First-principles data

optB88-vdW run on cubic Hf3N4, neutral N interstitial (N_{i}), 28-atom cell, N-rich (remark: doubtful: it includes the strain energy of another functional's geometry) finished: E_form = 4.00 eV
DD-RSH-CAM run on Cd2SnO4 (Pbam), Se substituting for Cd, 1 in 8 finished: calculated largest gap near EF = 1.806 eV
PBEsol+D3(BJ) run on RbAgS3, (001)-cut slab, about 10 Å thick (on the ordered crystal's own axes), with Te for the outermost S finished: ionization energy = 4.77 eV
HSE06 run on CrWN2 (R3m), (11-20) surface, 4.3 Å film (remark: not the ground state) finished: work function = 4.20 eV
r²SCAN-L run on Ti2Au (I4/mmm) finished: average volume per atom = 17.1 Å³ per atom
SevenNet-0 (machine-learned potential) run on Zr2VCN2 (P3m1), neutral C vacancy, 24-atom cell, from the pure elements finished: E_form = 0.68 eV
r2SCAN run on Fe8Sn (I4/mmm), (001) surface, 3.6 Å film finished: work function = 4.69 eV
PET-OMat-S (machine-learned potential) run on W5Ge4Si6 (I4mm) finished: formation enthalpy = -0.14 eV/atom
r2SCAN run on Cd2Zn4S3Se3 (Pmm2), Te substitutional on Se (Te_{Se}) (site 2 of 3), 1 in 6 finished: ΔE_sub = 0.72 eV
PET-MAD-S 1.6 (machine-learned potential) run on Tl2S2Te (Cmc21), (110) surface, 17.8 Å film finished: specific surface energy = 0.22 J/m2
HSE06 run on GdTi7C8 (P4/mmm), far pair finished: density of states within about 0.4 eV of the Fermi energy = 0.157 states/eV per atom, spin polarization P close to the Fermi level = -1.01 %, total spin moment per cell = 14.01 μ_B, maximum site-projected spin moment = 6.867 μ_B
r2SCAN run on SrCu2O4 (I41/a), S substituting for O, 1 in 16 finished: ΔE_sub = 2.23 eV
HSEsol run on Mg2AuAg (Fm-3m), (110) surface, 13.9 Å film (remark: doubtful: it includes the strain energy of another functional's geometry) finished: specific surface energy = 1.01 J/m2
PBEsol run on CaPtGa5 (P4/mmm), Cd substituting for Ga (12-fold site), 1 in 20 finished: density of states within about 0.4 eV of the Fermi energy = 0.303 states/eV per atom
PBEsol run on CdSiP2 (I-42d) finished: G_VRH = 40.70 GPa, E_Hill = 105.0 GPa, elastic stiffness c11 = 124.4 GPa, elastic stiffness c12 = 61.88 GPa, elastic stiffness c13 = 67.09 GPa, elastic stiffness c33 = 110.1 GPa
SG4 run on Mg3LaRh8 (Cm), neutral Rh vacancy (V_{Rh}) (site 2 of 4), 36-atom cell, from the pure elements (remark: doubtful: it includes the strain energy of another functional's geometry) finished: E_form = 1.52 eV
LDA run on HfCu2In (Fm-3m), (110) surface, 4.5 Å film (remark: doubtful: it includes the strain energy of another functional's geometry) finished: specific surface energy = 1.67 J/m2
PBEsol run on HfTiNbSn, (110) film, about 12 Å thick, with In for the outermost Sn finished: density of states within about 0.2 eV of the Fermi energy = 1.068 states/eV per atom
HSE06 run on MgZn2Se3 (I-4m2), (100) surface, 4.0 Å film finished: specific surface energy = 0.32 J/m2
HSE03 run on Ca3CuIn3Si2 (P-62m), (10-10) surface, 6.2 Å film (remark: doubtful: it includes the strain energy of another functional's geometry) finished: specific surface energy = 0.98 J/m2
vdW-DF2 run on RuCo2Ni2RhAl6 (Pmm2) finished: net spin moment = 0.07 μ_B/atom
PBEsol run on Ni2AlGe3 (C2221) finished: density of states within about 0.4 eV of the Fermi energy = 0.273 states/eV per atom
r²SCAN+SOC run on CaPbCu2As2F2 (Imma) finished: density of states within about 0.4 eV of the Fermi energy = 0.373 states/eV per atom
PBEsol run on wurtzite-derived BeSiN2, (100) surface, 7.5 Å film finished: CBM depth below vacuum = 3.35 eV
PBEsol run on HfNb4N5 (I4/m), (100) surface, 7.0 Å film finished: calculated band gap = 0.00 eV
PBEsol+DMFT run on La4NiGa3 (Pmm2) finished: largest long-lived d-shell local moment in the paramagnetic state = 0.069 μ_B, max. instantaneous d moment = 1.018 μ_B
PBEsol run on VMoMn4 (F-43m), neutral V-on-Mo antisite, 24-atom cell, from the pure elements finished: E_form = -0.05 eV
SevenNet-0 (machine-learned potential) run on MgZnS2 (Pnma) finished: average volume per atom = 20.4 Å³ per atom
rSCAN run on K2Cr2O7 (C2/c), S substituting for Cr, 1 in 8 (remark: doubtful: it includes the strain energy of another functional's geometry) finished: ΔE_sub = 0.36 eV
vdW-DF run on Fe5Ir4 (I4/mmm) (remark: not the ground state) finished: net spin moment = 1.40 μ_B/atom
SOGGA run on MgMn2Rh3 (P4/mmm) finished: density of states within about 0.4 eV of the Fermi energy = 0.820 states/eV per atom, spin polarization P close to the Fermi level = 65.33 %, maximum site-projected spin moment = 3.334 μ_B
r2SCAN run on TaMnPt2 (I4/mmm), (100) surface, 7.7 Å film (remark: doubtful: it includes the strain energy of another functional's geometry) finished: specific surface energy = 2.30 J/m2